| Formula | System | Theory | Remark | O 1s BE shift (initial state only) vs. mean O BE of the defect-free film [eV] | Defect-induced initial-state shift in the O 1s binding energy of the same atom [eV] |
|---|---|---|---|---|---|
| In-Ga-Zn oxide (amorphous, 2:3:1 metal atomic ratio) | O atom (bonded to 4 In; 2.98 Å from the defect) at an O vacancy with one H 2.5 Å away (charge -1; as H on metal; the missing O was bonded to 2 In, 1 Ga and 1 Zn; the metals nearest to the vacant site are In at 1.6 Å, Ga at 1.7 Å, Zn at 2.3 Å, In at 2.6 Å and In at 3.5 Å) | r²SCAN | not checked against measurements; a learned potential made the glass; metals trap two of the electrons, and in HSE06 such forms are almost never as stable as charge +1; without the cell's charged background, about 0.2 eV higher per unit of positive charge; with the core hole its sign may differ | -0.63 | -0.21 |
| amorphous In-Ga-O with In:Ga = 3:1 | O atom (bonded to 3 In and 1 Ga; 3.10 Å from the defect) at interstitial H (charge +1; as a hydroxyl; nearest metals In at 2.4 Å, In at 2.6 Å, In at 2.6 Å, In at 2.8 Å and In at 2.9 Å) | r²SCAN | not checked against measurements; a learned potential made the glass; without the cell's charged background, about 0.2 eV higher per unit of positive charge; with the core hole its sign may differ | 1.03 | 0.19 |
| amorphous In-Ga-O with In:Ga = 1:2 | O atom (bonded to 3 In; 3.36 Å from the defect) at an O vacancy holding one H (charge +1; as H on metal; the missing O was bonded to 1 In and 2 Ga; nearest metals Ga at 1.7 Å, In at 2.0 Å, Ga at 2.6 Å, Ga at 3.3 Å and In at 3.4 Å) | r²SCAN | not checked against measurements; a learned potential made the glass; without the cell's charged background, about 0.2 eV higher per unit of positive charge; with the core hole its sign may differ | -0.52 | 0.01 |
| amorphous Ga-Zn oxide (Ga:Zn = 5:1) | O atom (bonded to 3 Ga; 2.62 Å from the defect) at an O vacancy (charge +2; the missing O was bonded to 3 Ga; nearest metals Ga at 2.3 Å, Ga at 2.3 Å, Ga at 2.9 Å, Ga at 3.0 Å and Zn at 3.3 Å) | r²SCAN | not checked against measurements; a learned potential made the glass; includes a lasting rearrangement of the glass; without the cell's charged background, about 0.2 eV higher per unit of positive charge; with the core hole its sign may differ | 0.88 | 0.56 |
| amorphous Ga-Zn-O with Ga:Zn = 1:5 | O atom (bonded to 1 Ga and 3 Zn; 2.91 Å from the defect) (the higher in shift of 2 such) at interstitial H (charge -1; as a hydroxyl; nearest metals Ga at 2.2 Å, Ga at 2.5 Å, Zn at 2.6 Å, Zn at 2.6 Å and Zn at 2.9 Å) | r²SCAN | not checked against measurements; a learned potential made the glass; it may ionize in a larger cell; metals trap two of the electrons, and in HSE06 such forms are almost never as stable as charge +1; without the cell's charged background, about 0.2 eV higher per unit of positive charge; with the core hole its sign may differ | 0.31 | -0.30 |
| amorphous In-Zn-O with In:Zn = 5:1 | O atom (bonded to 4 In; to 3 In without the defect; 2.74 Å from the defect) at interstitial H (charge -1; as H on metal; nearest metals In at 1.9 Å, In at 2.0 Å, In at 2.9 Å, In at 3.1 Å and In at 3.3 Å) | r²SCAN | not checked against measurements; a learned potential made the glass; usually not the lowest form at this charge; includes a lasting rearrangement of the glass; without the cell's charged background, about 0.2 eV higher per unit of positive charge; with the core hole its sign may differ | -0.51 | 0.07 |
| In-Ga-Zn oxide (amorphous, 2:1:2 metal atomic ratio) | O atom (neighbours Ga at 1.92 Å (which has 5 O), Zn at 2.03 Å (4 O), In at 2.19 Å (4 O), In at 2.27 Å (6 O); 2.66 Å from the defect) at an O vacancy holding two H (charge 0; as two H on metals; the missing O was bonded to 1 In, 1 Ga and 1 Zn; nearest metals Ga at 1.7 Å, Zn at 2.1 Å, In at 2.2 Å, Zn at 3.4 Å and Ga at 3.5 Å) | r²SCAN | not checked against measurements; a learned potential made the glass; with the core hole its sign may differ | 0.39 | -0.29 |
| amorphous In-Ga-Zn oxide (In:Ga:Zn = 4:1:1) | O atom (bonded to 2 In and 2 Ga; 3.21 Å from the defect) at an O vacancy holding one H (charge +1; as H on metal; the missing O was bonded to 4 In; nearest metals In at 2.1 Å, In at 2.3 Å, In at 2.5 Å, In at 2.6 Å and Ga at 3.3 Å) | r²SCAN | not checked against measurements; a learned potential made the glass; without the cell's charged background, about 0.2 eV higher per unit of positive charge; with the core hole its sign may differ | 0.56 | -0.01 |
| amorphous Ga-Zn-O with Ga:Zn = 1:2 | O atom (bonded to 2 Ga and 2 Zn; 2.47 Å from the defect) at an O vacancy holding one H (charge +1; as H on metal; the missing O was bonded to 1 Ga and 3 Zn; nearest metals Ga at 1.8 Å, Zn at 2.3 Å, Zn at 2.4 Å, Zn at 2.5 Å and Zn at 3.6 Å) | r²SCAN | not checked against measurements; a learned potential made the glass; without the cell's charged background, about 0.2 eV higher per unit of positive charge; with the core hole its sign may differ | 0.79 | 0.04 |
| amorphous In-Ga-O with In:Ga = 2:1 | O atom (bonded to 3 In and 1 Ga; 2.61 Å from the defect) at interstitial H (charge -1; as a hydroxyl; nearest metals Ga at 2.5 Å, In at 2.5 Å, In at 2.9 Å, In at 2.9 Å and Ga at 2.9 Å) | r²SCAN | not checked against measurements; a learned potential made the glass; metals trap two of the electrons, and in HSE06 such forms are almost never as stable as charge +1; includes a lasting rearrangement of the glass; without the cell's charged background, about 0.2 eV higher per unit of positive charge; with the core hole its sign may differ | -0.08 | -0.23 |
| amorphous Ga-Zn-O with Ga:Zn = 2:1 | O atom (bonded to 3 Ga; 3.26 Å from the defect) at interstitial H (charge +1; as a hydroxyl; nearest metals Zn at 2.3 Å, Ga at 2.4 Å, Zn at 2.8 Å, Ga at 3.0 Å and Ga at 3.1 Å) | r²SCAN | not checked against measurements; a learned potential made the glass; without the cell's charged background, about 0.2 eV higher per unit of positive charge; with the core hole its sign may differ | 0.03 | 0.05 |
| In-Ga-Zn oxide (amorphous, 1:2:1 metal atomic ratio) | O atom (bonded to 1 In, 2 Ga and 1 Zn; 3.51 Å from the defect) at an O vacancy (charge 0; the missing O was bonded to 1 In and 2 Zn; nearest metals Zn at 1.6 Å, In at 1.6 Å, Zn at 1.9 Å, Ga at 3.4 Å and Ga at 3.6 Å) | r²SCAN | not checked against measurements; a learned potential made the glass; with the core hole its sign may differ | 0.04 | -0.17 |
| amorphous In-Ga-O with In:Ga = 1:1 | O atom (bonded to 2 In and 1 Ga; 3.10 Å from the defect) at an O vacancy holding two H (charge 0; as two H on metals; the missing O was bonded to 3 Ga; nearest metals Ga at 1.6 Å, Ga at 2.1 Å, Ga at 2.4 Å, In at 3.3 Å and Ga at 3.4 Å) | r²SCAN | not checked against measurements; a learned potential made the glass; includes a lasting rearrangement of the glass; with the core hole its sign may differ | -0.08 | -0.03 |
| glassy InGaZnO4 | O atom (bonded to 1 In, 1 Ga and 1 Zn; 2.79 Å from the defect) at an O vacancy with one H 2.2 Å away (charge -1; as H on metal; the missing O was bonded to 1 Ga and 2 Zn; the metals nearest to the vacant site are Zn at 1.6 Å, Ga at 1.7 Å, Zn at 1.7 Å, Zn at 2.7 Å and Zn at 3.3 Å) | r²SCAN | not checked against measurements; a learned potential made the glass; it may ionize in a larger cell; metals trap two of the electrons, and in HSE06 such forms are almost never as stable as charge +1; without the cell's charged background, about 0.2 eV higher per unit of positive charge; with the core hole its sign may differ | -0.47 | -0.20 |
| In-Ga-Zn oxide (amorphous, 10:1:1 metal atomic ratio) | O atom (bonded to 3 In and 1 Zn; 2.88 Å from the defect) at an O vacancy with one H 2.7 Å away (charge -1; as H on metal; the missing O was bonded to 3 In; the metals nearest to the vacant site are Ga at 1.6 Å, In at 2.1 Å, In at 2.1 Å, In at 2.2 Å and In at 3.9 Å) | r²SCAN | not checked against measurements; a learned potential made the glass; it may ionize in a larger cell; metals trap two of the electrons, and in HSE06 such forms are almost never as stable as charge +1; without the cell's charged background, about 0.2 eV higher per unit of positive charge; with the core hole its sign may differ | 0.25 | -0.02 |
| In-Ga-Zn oxide (amorphous, 3:1:1 metal atomic ratio) | O atom (bonded to 2 In and 1 Zn; 3.91 Å from the defect) at an O vacancy with one H 3.9 Å away (charge +1; as H on metal; the missing O was bonded to 1 In and 3 Zn; the metals nearest to the vacant site are Zn at 2.0 Å, Zn at 2.1 Å, Zn at 2.4 Å, In at 2.5 Å and In at 3.0 Å) | r²SCAN | not checked against measurements; a learned potential made the glass; without the cell's charged background, about 0.2 eV higher per unit of positive charge; with the core hole its sign may differ | -0.06 | 0.06 |
| In-Ga-Zn oxide (amorphous, 1:1:4 metal atomic ratio) | O atom (bonded to 2 Ga and 1 Zn; 3.18 Å from the defect) at an O vacancy (charge 0; the missing O was bonded to 1 Ga and 2 Zn; nearest metals Ga at 1.5 Å, Zn at 1.7 Å, Zn at 2.2 Å, Zn at 3.1 Å and Zn at 3.2 Å) | r²SCAN | not checked against measurements; a learned potential made the glass; with the core hole its sign may differ | 0.15 | -0.20 |
| amorphous In-Zn-O with In:Zn = 1:5 | O atom (bonded to 4 Zn; 3.46 Å from the defect) at an O vacancy (charge +2; the missing O was bonded to 4 Zn; nearest metals Zn at 2.0 Å, Zn at 2.1 Å, Zn at 2.3 Å, Zn at 2.5 Å and Zn at 3.3 Å) | r²SCAN | not checked against measurements; a learned potential made the glass; includes a lasting rearrangement of the glass; without the cell's charged background, about 0.2 eV higher per unit of positive charge; with the core hole its sign may differ | -0.36 | 0.09 |
| glassy Ga2O3 | O atom (bonded to 3 Ga; 2.96 Å from the defect) at an O vacancy with one H 3.0 Å away (charge -1; as H on metal; the missing O was bonded to 3 Ga; the metals nearest to the vacant site are Ga at 1.5 Å, Ga at 1.8 Å, Ga at 2.3 Å, Ga at 3.2 Å and Ga at 3.5 Å) | r²SCAN | not checked against measurements; a learned potential made the glass; metals trap two of the electrons; without the cell's charged background, about 0.2 eV higher per unit of positive charge; with the core hole its sign may differ | 0.02 | -0.32 |
| In-Ga-Zn oxide (amorphous, 1:3:6 metal atomic ratio) | O atom (neighbours Zn at 1.90 Å (which has 4 O), Zn at 1.92 Å (4 O), Zn at 1.96 Å (4 O), Zn at 2.34 Å (4 O); 2.35 Å from the defect) at an O vacancy (charge 0; the missing O was bonded to 1 Ga and 3 Zn; nearest metals Zn at 1.5 Å, Ga at 1.6 Å, Zn at 2.0 Å, Zn at 2.7 Å and Zn at 3.5 Å) | r²SCAN | not checked against measurements; a learned potential made the glass; with the core hole its sign may differ | 0.19 | 0.79 |
| amorphous In-Ga-Zn oxide (In:Ga:Zn = 3:2:1) | O atom (bonded to 4 In; 3.58 Å from the defect) at interstitial H (charge -1; as a hydroxyl; nearest metals In at 2.5 Å, In at 2.6 Å, Ga at 2.6 Å, In at 2.6 Å and In at 2.8 Å) | r²SCAN | not checked against measurements; a learned potential made the glass; it may ionize in a larger cell; metals trap two of the electrons, and in HSE06 such forms are almost never as stable as charge +1; without the cell's charged background, about 0.2 eV higher per unit of positive charge; with the core hole its sign may differ | 0.39 | 0.11 |
| amorphous In-Zn-O with In:Zn = 1:3 | O atom (bonded to 1 In and 3 Zn; to 1 In and 2 Zn without the defect; 3.31 Å from the defect) at interstitial H (charge -1; as a hydroxyl; nearest metals Zn at 2.5 Å, Zn at 2.6 Å, Zn at 2.7 Å, Zn at 2.7 Å and Zn at 2.8 Å) | r²SCAN | not checked against measurements; a learned potential made the glass; it may ionize in a larger cell; metals trap two of the electrons, and in HSE06 such forms are almost never as stable as charge +1; includes a lasting rearrangement of the glass; without the cell's charged background, about 0.2 eV higher per unit of positive charge; with the core hole its sign may differ | -0.04 | 0.19 |
| glassy In2O3 | O atom (bonded to 4 In; 2.97 Å from the defect) at interstitial H (charge -1; as a hydroxyl; nearest metals In at 2.5 Å, In at 2.6 Å, In at 2.7 Å, In at 2.9 Å and In at 3.0 Å) | r²SCAN | not checked against measurements; a learned potential made the glass; it may ionize in a larger cell; metals trap two of the electrons, and in HSE06 such forms are almost never as stable as charge +1; without the cell's charged background, about 0.2 eV higher per unit of positive charge; with the core hole its sign may differ | 0.13 | -0.11 |
| amorphous Ga-Zn-O with Ga:Zn = 1:1 | O atom (bonded to 1 Ga and 3 Zn; 3.78 Å from the defect) at an O vacancy holding two H (charge +2; as one H on metal and a hydroxyl; the missing O was bonded to 2 Ga and 1 Zn; nearest metals Ga at 1.8 Å, Zn at 2.2 Å, Ga at 2.9 Å, Zn at 3.1 Å and Ga at 3.2 Å) | r²SCAN | not checked against measurements; a learned potential made the glass; without the cell's charged background, about 0.2 eV higher per unit of positive charge; with the core hole its sign may differ | 0.28 | 0.22 |
| In-Ga-Zn oxide (amorphous, 4:2:3 metal atomic ratio) | O atom (bonded to 2 In and 2 Zn; 3.87 Å from the defect) at interstitial H (charge +1; as a hydroxyl; nearest metals In at 2.6 Å, In at 2.7 Å, In at 2.8 Å, In at 2.9 Å and Ga at 3.1 Å) | r²SCAN | not checked against measurements; a learned potential made the glass; without the cell's charged background, about 0.2 eV higher per unit of positive charge; with the core hole its sign may differ | 0.33 | 0.00 |
| amorphous In-Ga-Zn oxide (In:Ga:Zn = 3:1:2) | O atom (bonded to 2 In and 2 Ga; 3.97 Å from the defect) at an O vacancy holding one H (charge -1; as H on metal; the missing O was bonded to 1 In and 3 Zn; nearest metals Zn at 1.7 Å, Zn at 1.9 Å, In at 2.0 Å, Zn at 2.1 Å and Zn at 3.3 Å) | r²SCAN | not checked against measurements; a learned potential made the glass; it may ionize in a larger cell; metals trap two of the electrons, and in HSE06 such forms are almost never as stable as charge +1; without the cell's charged background, about 0.2 eV higher per unit of positive charge; with the core hole its sign may differ | 0.12 | -0.06 |
| In-Ga-Zn oxide (amorphous, 1:4:1 metal atomic ratio) | O atom (bonded to 1 In and 2 Ga; 3.86 Å from the defect) at interstitial H (charge +1; as a hydroxyl; nearest metals Ga at 2.4 Å, Ga at 2.4 Å, Ga at 2.7 Å, In at 3.1 Å and Ga at 3.1 Å) | r²SCAN | not checked against measurements; a learned potential made the glass; without the cell's charged background, about 0.2 eV higher per unit of positive charge; with the core hole its sign may differ | 0.32 | 0.26 |
| In-Ga-Zn oxide (amorphous, 5:1:6 metal atomic ratio) | O atom (bonded to 1 In and 3 Zn; 2.68 Å from the defect) at interstitial H (charge +1; as a hydroxyl; nearest metals In at 2.6 Å, In at 2.6 Å, Zn at 2.7 Å, Zn at 2.7 Å and In at 3.0 Å) | r²SCAN | not checked against measurements; a learned potential made the glass; without the cell's charged background, about 0.2 eV higher per unit of positive charge; with the core hole its sign may differ | -0.07 | -0.20 |
| amorphous In-Zn-O with In:Zn = 1:1 | O atom (bonded to 3 In and 1 Zn; 3.96 Å from the defect) at interstitial H (charge +1; as a hydroxyl; nearest metals In at 2.6 Å, In at 2.6 Å, In at 2.8 Å, Zn at 2.9 Å and Zn at 3.1 Å) | r²SCAN | not checked against measurements; a learned potential made the glass; without the cell's charged background, about 0.2 eV higher per unit of positive charge; with the core hole its sign may differ | 0.03 | 0.22 |
| In-Ga-Zn oxide (amorphous, 5:1:3 metal atomic ratio) | O atom (bonded to 2 In and 2 Zn; 3.38 Å from the defect) at an O vacancy (charge +2; the missing O was bonded to 1 In, 1 Ga and 1 Zn; nearest metals Ga at 1.8 Å, Zn at 2.1 Å, In at 2.4 Å, Zn at 3.3 Å and In at 3.4 Å) | r²SCAN | not checked against measurements; a learned potential made the glass; without the cell's charged background, about 0.2 eV higher per unit of positive charge; with the core hole its sign may differ | -0.02 | -0.24 |
| In-Ga-Zn oxide (amorphous, 1:1:2 metal atomic ratio) | O atom (of a hydroxyl; neighbours In at 2.18 Å (which has 6 O), In at 2.19 Å (6 O); H at 0.967 Å; 0.97 Å from the defect) at an O vacancy holding two H (charge +2; as one H on metal and a hydroxyl; the missing O was bonded to 1 Ga and 2 Zn; nearest metals Ga at 1.9 Å, Zn at 2.0 Å, Zn at 2.5 Å, Ga at 3.3 Å and Zn at 3.4 Å) | r²SCAN | not checked against measurements; a learned potential made the glass; without the cell's charged background, about 0.2 eV higher per unit of positive charge; with the core hole its sign may differ | 0.44 | 1.22 |
| amorphous In-Ga-O with In:Ga = 1:5 | O atom (bonded to 1 In and 2 Ga; 3.59 Å from the defect) at interstitial H (charge -1; as a hydroxyl; nearest metals Ga at 2.2 Å, Ga at 2.3 Å, In at 2.7 Å, Ga at 3.3 Å and Ga at 3.6 Å) | r²SCAN | not checked against measurements; a learned potential made the glass; the structure isn't a minimum in HSE06; it may ionize in a larger cell; metals trap two of the electrons, and in HSE06 such forms are almost never as stable as charge +1; without the cell's charged background, about 0.2 eV higher per unit of positive charge; with the core hole its sign may differ | 0.00 | -0.16 |